{"compound": "CaSc2FeO6", "space_group": "R-3", "method": "sX-LDA", "largest local magnetic moment (spin contribution) [Bohr magnetons]": 3.065}
{"compound": "Mg2GdPd", "space_group": "I4/mmm", "method": "DFT (PBEsol)", "density [g/cm3]": 6.462, "average nearest-neighbor distance [Å]": 2.967, "unit cell dimension a [Å]": 4.941, "c [Å]": 6.573, "average distance from the Pd site to its 8 nearest neighbors [Å]": 2.967}
{"compound": "B2 CoGa", "system": "under biaxial strain of +1.5% in the (111) plane", "method": "N12-SX", "N(E) within ~0.2 eV of EF [states/eV per atom]": 0.279, "average electron speed at the Fermi level [10⁵ m/s]": 4.453}
{"compound": "As1 Ga4 P3", "space_group": "R3m", "method": "DFT (LDA)", "average volume per atom [Å3/atom]": 20}
{"compound": "L12 TiPd3", "system": "under biaxial strain of -2.4% in the (111) plane", "method": "MEAM (force field)", "remark": "without LO-TO splitting", "top zone-centre optical mode [cm^-1]": 286}
{"compound": "Al1 Au10 Ca2 Ga1", "space_group": "P-4m2", "method": "MVS", "spectral reflectance at 589 nm [%]": 69.05, "optical constant n at 589 nm": 1.753, "k (589 nm)": 3.883, "optical constant n at 193 nm": 1.156, "k (193 nm)": 1.470}
{"compound": "Au3 F8 Te1", "space_group": "C222", "method": "DFT (PBEsol)", "density [g/cm3]": 6.432, "average nearest-neighbor distance [Å]": 2.116, "unit cell dimension a [Å]": 5.603, "lattice constant b [Å]": 10.94, "c [Å]": 7.333, "average distance from the Au site to its 6 nearest neighbors [Å]": 2.446}
{"compound": "Mn3 O1", "space_group": "P6322", "method": "DFT (r2SCAN)", "remark": "not the ground state; doubtful", "average volume per atom [Å3/atom]": 14}
{"compound": "Bi2 Fr9 Sb1", "space_group": "Immm", "system": "under biaxial strain of -1.5% in the (010) plane", "method": "hybrid DFT (HSE06)", "average volume per atom [Å3/atom]": 55}
{"compound": "Mo2 Nb1 S8 Ti1", "space_group": "P-6m2", "system": "at the lattice parameters of ZrNbMo2S8", "method": "r2SCAN+D3(BJ)", "average nearest-neighbor distance [Å]": 2.440, "average distance from the Ti site to its 6 nearest neighbors [Å]": 2.428}
{"compound": "Y4Hf2As5P", "space_group": "Cm", "system": "+1.2% uniaxial strain along [010]", "method": "DFT (PBEsol)", "average volume per atom [Å3/atom]": 22}
{"compound": "Ni4 U1 Zn1", "space_group": "F-43m", "system": "under biaxial strain of +2.4% in the (001) plane", "method": "DFT (r2SCAN)", "spectral reflectance at 589 nm [%]": 60.16, "optical constant n at 589 nm": 3.766, "k (589 nm)": 3.885, "optical constant n at 193 nm": 1.355, "k (193 nm)": 2.455}
{"compound": "L12 FePt3", "system": "+1.6% axial strain along [111] at fixed cross-section", "method": "MACE-MPA-0 (machine-learned potential)", "remark": "not the ground state", "strain energy per atom [meV atom⁻¹]": 4.618, "σ (uniaxial, tension positive) [GPa]": 6.014}
{"compound": "Br1 I1", "space_group": "Cmcm", "system": "relaxed from Cmc2_1", "method": "HSE06+D3(BJ)", "remark": "doubtful: it includes the strain energy of another functional's geometry", "enthalpy of formation [eV atom⁻¹]": -0.4, "experimental value": "Br1 I1 (Cmc21): formation enthalpy -10.5 kJ/mol (298 K)"}
{"compound": "Ge1 O4 Sn1", "space_group": "I-4", "method": "hybrid DFT (HSE06)", "density [g/cm3]": 3.607, "average nearest-neighbor distance [Å]": 1.772, "unit cell dimension a [Å]": 5.448, "average distance from the Sn site to its 4 nearest neighbors [Å]": 1.933}
{"compound": "Cu1 Ni1 Rh6", "space_group": "C2/m", "method": "MACE-MPA-0 (machine-learned potential)", "bulk modulus K [GPa]": 242}
{"compound": "Cu1 F1 Se1 Sr1", "space_group": "P4/nmm", "system": "under biaxial strain of +0.75% in the (001) plane", "method": "HLE17", "onset of the high-absorption region (α ≥ 10/μm) [eV]": 3.397, "spectral reflectance at 589 nm [%]": 16.92, "optical constant n at 589 nm": 2.397, "k (589 nm)": 0.001, "optical constant n at 193 nm": 2.145, "k (193 nm)": 1.126}
{"compound": "K1 Li4 Rb3 Te4", "space_group": "P-1", "method": "r2SCAN+rVV10+SOC", "calculated band gap Eg [eV]": 2.6}
{"compound": "S1 Sc2 Si1", "space_group": "R-3m", "method": "DFT (r2SCAN)", "enthalpy of formation [eV atom⁻¹]": -1.4}
{"compound": "Cr2 Ir3 Pt3", "space_group": "Fmmm", "system": "at the lattice parameters of Cr2Co3Ir3", "method": "hybrid DFT (HSE06)", "remark": "doubtful: it relaxed to a cell whose proportions differ from the given one's by over 8%", "calculated band gap Eg [eV]": 0.0}
{"compound": "Cd2 Hg3 Te5", "space_group": "R3m", "method": "DFT (PBEsol)", "average volume per atom [Å3/atom]": 34}
{"compound": "GeH3Cl", "space_group": "Cmc21", "system": "+2% biaxial strain in the (001) plane, other dimensions held", "method": "HSE06+D3", "average nearest-neighbor distance [Å]": 1.652, "distance from hydrogen to the closest atom in its first coordination shell [Å]": 1.516, "distance from H to its farthest first-shell neighbor [Å]": 1.516}
{"compound": "Te3 Ti1", "space_group": "P4/mmm", "system": "at the lattice parameters of SnTe3", "method": "PBEsol+DMFT", "calculated band gap Eg [eV]": 0.0}
{"compound": "Ni4 Sb1 Sn1", "space_group": "P4mm", "system": "shear strain of +1.5% between the [001] and [110] directions", "method": "DFT (r2SCAN)", "N(E) within ~0.2 eV of EF [states/eV per atom]": 0.661, "strain energy per atom [meV atom⁻¹]": 0.447, "shear stress [GPa]": 0.654}
{"compound": "Co2 Rh3 V3", "space_group": "Immm", "system": "at a pressure of 8 GPa", "method": "DFT (PBEsol)", "unit cell dimension a [Å]": 3.532, "lattice constant b [Å]": 3.662, "c [Å]": 14.85, "density [g/cm3]": 10.02, "average nearest-neighbor distance [Å]": 2.472, "distance from cobalt to the closest atom in its first coordination shell [Å]": 2.409}
{"compound": "FeCo2Pb", "space_group": "Fm-3m", "method": "hybrid DFT (HSE06)", "bulk modulus K [GPa]": 105}
{"compound": "As1 Co1 S1", "space_group": "Pmn21", "system": "starting from the P21 structure", "method": "HSEsol", "calculated band gap Eg [eV]": 0.7, "experimental value": "As1 Co1 S1 (cobaltite, Pca21): band gap 0.75 eV (298 K)"}
{"compound": "In1 Sb3 Te6", "space_group": "R3m", "method": "BLYP", "remark": "doubtful: it includes the strain energy of another functional's geometry", "enthalpy of formation [eV atom⁻¹]": -0.1}
{"compound": "CoPtGeSi", "space_group": "Pmc21", "system": "+5.4% shear strain between [001] and [100]", "method": "PBEsol+DMFT", "maximum dynamically screened moment of a d shell in the paramagnetic state [Bohr magnetons]": 0.074, "instantaneous d-shell moment (maximum over sites) [Bohr magnetons]": 1.337, "quasiparticle mass enhancement": 1.178}
{"compound": "Al1 Fe3 Ti2", "space_group": "P4/mmm", "method": "DFT (r2SCAN)", "N(E) within ~0.2 eV of EF [states/eV per atom]": 0.835}
{"compound": "Au2Pb3", "space_group": "P63/mmc", "system": "-0.5% biaxial strain in the (0001) plane", "method": "PET-MAD-S 1.6 (machine-learned potential)", "strain energy per atom [meV atom⁻¹]": 0.268, "average in-plane stress (tensile positive) [GPa]": -0.316}
{"compound": "Co2Ni", "space_group": "C2/m", "method": "DFT (r2SCAN)", "enthalpy of formation [eV atom⁻¹]": 0.0}